First-principles data

PBEsol predicts that the (001) surface of rock-salt InN [Fm-3m] (11.6 Å film) has a mean nearest-neighbor separation of 2.305 Å, a height difference between the highest and lowest nuclei in the film of 9.260 Å and a smallest interatomic separation of 2.298 Å.

PBE predicts that a (110) surface slab of MoNiSi (about 10 Å thick (on the ordered crystal's own axes), with V for the outermost Mo) has a mean nearest-neighbor separation of 2.369 Å, a vertical distance between the top and bottom atoms of 7.893 Å and a nearest-neighbor distance between a substituted site and the rest of the film of 2.409 Å.

PBEsol gives the (10-10) surface of TaN [P63/mmc] (10.0 Å film) a mean nearest-neighbor separation of 2.173 Å, a height difference between the highest and lowest nuclei in the film of 8.755 Å and a smallest interatomic separation of 2.105 Å.

PBE gives the (010) face of GeNiPtSi [Pmc2₁, #26] (11.9 Å film) a mean nearest-neighbor separation of 2.371 Å, a height difference between the highest and lowest nuclei in the film of 10.62 Å and a smallest interatomic separation of 2.323 Å.

PBEsol gives a (0001) surface slab of In₂O₃ (about 10 Å thick, with Ga for the outermost In) a mean nearest-neighbor separation of 2.012 Å, a vertical distance between the top and bottom atoms of 7.171 Å and a nearest-neighbor distance between a substituted site and the rest of the film of 1.798 Å.

PBE gives a (110) film of Ni (about 9 Å thick, with Co for the outermost Ni) a mean nearest-neighbor separation of 2.409 Å, a vertical distance between the top and bottom atoms of 7.256 Å and a nearest-neighbor distance between a substituted site and the rest of the film of 2.394 Å.

PBEsol gives the (110) surface of FeNiB [Fmmm] (7.1 Å film) a mean nearest-neighbor separation of 2.030 Å, a height difference between the highest and lowest nuclei in the film of 6.386 Å and a smallest interatomic separation of 1.930 Å.

PBE gives the (101̄1) face of BaMg₂Sb₂ [P3̄m1, #164] (7.4 Å film) a mean nearest-neighbor separation of 2.908 Å, a height difference between the highest and lowest nuclei in the film of 6.831 Å and a smallest interatomic separation of 2.720 Å.

PBE predicts that the (112̄0) face of CoNiPd [P3m1, #156] (3.9 Å film) has a mean nearest-neighbor separation of 2.406 Å, a height difference between the highest and lowest nuclei in the film of 2.780 Å and a smallest interatomic separation of 2.211 Å.

r2SCAN gives the (001) face of S₂Sn [Fd3̄m, #227] (7.8 Å film) a mean nearest-neighbor separation of 2.516 Å, a height difference between the highest and lowest nuclei in the film of 5.688 Å and a smallest interatomic separation of 2.466 Å.

PBEsol gives YAlScGaN4 [Cm] (remark: doubtful) a mean nearest-neighbor separation of 2.038 Å and a cell length a of 10.79 Å.

r2SCAN predicts that the (001) face of rock-salt MgS [Fm3̄m, #225] (7.8 Å film) has a mean nearest-neighbor separation of 2.548 Å, a height difference between the highest and lowest nuclei in the film of 5.320 Å and a smallest interatomic separation of 2.496 Å.

PBEsol gives the (100) surface of CoCu [C2/m] (10.1 Å film) a mean nearest-neighbor separation of 2.395 Å, a height difference between the highest and lowest nuclei in the film of 8.242 Å and a smallest interatomic separation of 2.343 Å.

PBE+D3(BJ) predicts that an ultrathin sheet of ordered Zr₀.₅Ti₀.₅Te₂ [P2/m, #10] (2 layers) has a mean nearest-neighbor separation of 2.796 Å, a vertical distance between the top and bottom atoms of 10.16 Å and an average layer-to-layer distance of 6.516 Å.

PBEsol predicts that a (101) surface slab of AgTh₂ (about 9 Å thick, with Zn for the outermost Ag) has a mean nearest-neighbor separation of 3.013 Å, a vertical distance between the top and bottom atoms of 7.109 Å and a nearest-neighbor distance between a substituted site and the rest of the film of 2.845 Å.

LDA predicts that the (010) surface of AlNbO4 [Cmmm] (9.7 Å film) has a mean nearest-neighbor separation of 1.882 Å and a height difference between the highest and lowest nuclei in the film of 8.948 Å.

PBEsol predicts that the (100) surface of TiNbCu2 [P2/m] (4.8 Å film) has a mean nearest-neighbor separation of 2.606 Å, a height difference between the highest and lowest nuclei in the film of 3.162 Å and a smallest interatomic separation of 2.595 Å.

r2SCAN gives the (110) surface of TiCoCuAl [Pmm2] (6.5 Å film) a mean nearest-neighbor separation of 2.397 Å, a height difference between the highest and lowest nuclei in the film of 4.642 Å and a smallest interatomic separation of 2.345 Å.

PBE gives the (110) face of NTi (9.0 Å film) a mean nearest-neighbor separation of 2.053 Å, a height difference between the highest and lowest nuclei in the film of 7.464 Å and a smallest interatomic separation of 1.998 Å.

LDA predicts that the (101̄1) face of AlNi [P6/mmm, #191] (10.5 Å film) has a mean nearest-neighbor separation of 2.364 Å, a height difference between the highest and lowest nuclei in the film of 10.38 Å and a smallest interatomic separation of 2.318 Å.

PBEsol predicts that the (001) face of GeRuTi [P4/nmm, #129] (6.1 Å film) has a mean nearest-neighbor separation of 2.582 Å, a height difference between the highest and lowest nuclei in the film of 3.371 Å and a smallest interatomic separation of 2.576 Å.

PBE gives the (112̄0) face of GaLiSe₂ [R3m, #160] (4.1 Å film) a mean nearest-neighbor separation of 2.368 Å, a height difference between the highest and lowest nuclei in the film of 2.821 Å and a smallest interatomic separation of 2.299 Å.

PBEsol predicts that the (112̄0) face of C₂SiTa [P6₃mc, #186] (4.8 Å film) has a mean nearest-neighbor separation of 1.879 Å, a height difference between the highest and lowest nuclei in the film of 3.293 Å and a smallest interatomic separation of 1.791 Å.

PBE gives the (001) face of CTi₂ [Fd3̄m, #227] (8.6 Å film) a mean nearest-neighbor separation of 2.088 Å, a height difference between the highest and lowest nuclei in the film of 6.643 Å and a smallest interatomic separation of 2.075 Å.